## GeSb2Te4, neutral Sb vacancy (site 1 of 2) in a sheet, 28-atom cell, from the pure elements
r²SCAN results
defect formation enthalpy ΔH_f: 0.9 eV

## SnZnO₃ (R32), neutral lithium interstitial (Liᵢ), 40-atom cell, from the pure elements
PET-OMat-S (machine-learned potential) results
defect formation enthalpy ΔH_f: -1.2 eV